| formula | space group | case | functional | result | lab value |
|---|---|---|---|---|---|
| InGaAs2 | P-4m2 | on the lattice of InGaP2 | PBEsol | elastic constant C33 131.5 GPa; elastic constant C44 40.44 GPa | - |
| ZrSi5N8 | I-4, tetragonal | - | GFN1-xTB (tight binding) | elastic constant C33 241.8 GPa; elastic constant C44 74.89 GPa; Poisson's ratio (Hill average) 0.361; longitudinal speed of sound in a polycrystal 8.598 km/s; transverse speed of sound in a polycrystal 4.007 km/s; elastic Debye temperature 603.5 K | - |
| tetragonal BaO2 | I4/mmm, tetragonal | - | r2SCAN | elastic constant C33 141.7 GPa; elastic constant C44 31.27 GPa; Poisson's ratio (Hill average) 0.280; longitudinal speed of sound in a polycrystal 4.809 km/s; transverse speed of sound in a polycrystal 2.659 km/s; elastic Debye temperature 345.8 K | - |
| PtCuAl | P3m1 | - | PBEsol | elastic constant C33 309.9 GPa; elastic constant C44 61.12 GPa; Drude plasma energy (mean over directions) 6.989 eV; Drude plasma energy (in the basal plane) 6.611 eV; Drude plasma energy (along c) 7.689 eV; resistivity times mean free path, ρλ (mean over directions) 8.159 10⁻¹⁶ Ω m² | - |
| Ca2H2ClBr | P4mm, tetragonal | - | PBE+D3(BJ) | elastic constant C33 32.43 GPa; elastic constant C44 30.57 GPa | - |
| NaBiSe2 | R-3m, rhombohedral | - | PBE+D3(BJ) | elastic constant C33 53.26 GPa; elastic constant C44 27.39 GPa; Poisson's ratio (Hill average) 0.248; longitudinal speed of sound in a polycrystal 3.415 km/s; transverse speed of sound in a polycrystal 1.976 km/s; elastic Debye temperature 220.2 K | - |
| Pb2TiRuO6 | P4/mmm | - | PBEsol | elastic constant C33 319.7 GPa; elastic constant C44 76.29 GPa; Poisson's ratio (Hill average) 0.322; longitudinal speed of sound in a polycrystal 5.779 km/s; transverse speed of sound in a polycrystal 2.962 km/s; elastic Debye temperature 431.1 K | - |
| LaIn2N3 | P-3m1, trigonal | - | PBE | elastic constant C33 244.8 GPa; elastic constant C44 54.72 GPa; Poisson's ratio (Hill average) 0.319; longitudinal speed of sound in a polycrystal 5.239 km/s; transverse speed of sound in a polycrystal 2.704 km/s; elastic Debye temperature 367.0 K | - |
| ordered CdS0.5Se0.5 | P3m1, trigonal | - | PBEsol | elastic constant C33 88.52 GPa; elastic constant C44 13.62 GPa; Poisson's ratio (Hill average) 0.371; longitudinal speed of sound in a polycrystal 3.840 km/s; transverse speed of sound in a polycrystal 1.740 km/s; elastic Debye temperature 195.9 K | - |
| NiZrP2 | P4/nmm, tetragonal | - | r2SCAN | elastic constant C33 259.4 GPa; elastic constant C44 82.35 GPa; Poisson's ratio (Hill average) 0.279; longitudinal speed of sound in a polycrystal 6.708 km/s; transverse speed of sound in a polycrystal 3.714 km/s; elastic Debye temperature 505.5 K | - |
| In2GaAlO6 | P-6m2, hexagonal | - | PBEsol | elastic constant C33 298.2 GPa; elastic constant C44 101.9 GPa; Poisson's ratio (Hill average) 0.310; longitudinal speed of sound in a polycrystal 6.970 km/s; transverse speed of sound in a polycrystal 3.655 km/s; elastic Debye temperature 543.0 K | - |
| TaNb2WRu2 | P4mm, tetragonal | - | PBEsol | elastic constant C33 392.7 GPa; elastic constant C44 86.03 GPa; Poisson's ratio (Hill average) 0.356; longitudinal speed of sound in a polycrystal 5.297 km/s; transverse speed of sound in a polycrystal 2.505 km/s; elastic Debye temperature 334.1 K | - |
| CdZnTe2 | P-4m2 | - | LDA | elastic constant C33 69.54 GPa; elastic constant C44 27.53 GPa; Poisson's ratio (Hill average) 0.326; longitudinal speed of sound in a polycrystal 3.584 km/s; transverse speed of sound in a polycrystal 1.822 km/s; elastic Debye temperature 196.7 K | - |
| In2AlBi3 | P3m1, trigonal | - | PBEsol | elastic constant C33 66.43 GPa; elastic constant C44 14.43 GPa; Poisson's ratio (Hill average) 0.315; longitudinal speed of sound in a polycrystal 2.946 km/s; transverse speed of sound in a polycrystal 1.531 km/s; elastic Debye temperature 154.7 K | - |
| wurtzite GaP | - | - | PBE | elastic constant C33 173.9 GPa; elastic constant C44 41.14 GPa; Poisson's ratio (Hill average) 0.231; Vickers hardness (empirical estimate) 7.567 GPa; longitudinal speed of sound in a polycrystal 5.983 km/s; transverse speed of sound in a polycrystal 3.538 km/s | GaP (F-43m): Knoop hardness 950 kgf/mm² (25 g load, orientation-dependent), longitudinal speed of sound 6.32 km/s (298 K), transverse speed of sound 3.75 km/s; GaP (zincblende, F-43m): Poisson's ratio 0.307 |
| ThSbS | P4/nmm, tetragonal | - | PBEsol | elastic constant C33 179.2 GPa; elastic constant C44 42.61 GPa; Poisson's ratio (Hill average) 0.276; longitudinal speed of sound in a polycrystal 4.244 km/s; transverse speed of sound in a polycrystal 2.359 km/s; elastic Debye temperature 270.7 K | - |
| ordered CdSe0.5Te0.5 | P3m1, trigonal | - | r2SCAN | elastic constant C33 74.65 GPa; elastic constant C44 11.76 GPa; Poisson's ratio (Hill average) 0.358; longitudinal speed of sound in a polycrystal 3.373 km/s; transverse speed of sound in a polycrystal 1.588 km/s; elastic Debye temperature 167.6 K | - |
| ordered InP0.5Sb0.5 | R-3m, rhombohedral | - | LDA | elastic constant C33 104.4 GPa; elastic constant C44 39.10 GPa; Poisson's ratio (Hill average) 0.333; longitudinal speed of sound in a polycrystal 3.943 km/s; transverse speed of sound in a polycrystal 1.972 km/s; elastic Debye temperature 230.3 K | - |
| PbZnSeTe | R3m, rhombohedral | - | rVV10 | elastic constant C33 28.85 GPa; elastic constant C44 5.46 GPa | - |
| tetragonal HfO2 | - | - | LDA | elastic constant C33 383.1 GPa; elastic constant C44 44.07 GPa | - |
| AlBP2 | R3m | - | r2SCAN | elastic constant C33 293.2 GPa; elastic constant C44 69.10 GPa; Poisson's ratio (Hill average) 0.212; Vickers hardness (empirical estimate) 11.85 GPa; longitudinal speed of sound in a polycrystal 9.112 km/s; transverse speed of sound in a polycrystal 5.507 km/s | - |
| ordered Hg0.25Zn0.75Se | P3m1, trigonal | - | PBEsol | elastic constant C33 115.6 GPa; elastic constant C44 19.35 GPa; Poisson's ratio (Hill average) 0.331; longitudinal speed of sound in a polycrystal 3.825 km/s; transverse speed of sound in a polycrystal 1.924 km/s; elastic Debye temperature 222.9 K | - |
| Sr2ZrTiO6 | P4/mmm, tetragonal | - | r2SCAN+rVV10 | elastic constant C33 350.9 GPa; elastic constant C44 96.92 GPa | - |
| ordered GaSe0.5S0.5 | P-3m1, trigonal | - | r2SCAN+rVV10 | elastic constant C33 35.69 GPa; elastic constant C44 9.69 GPa; Poisson's ratio (Hill average) 0.240 | - |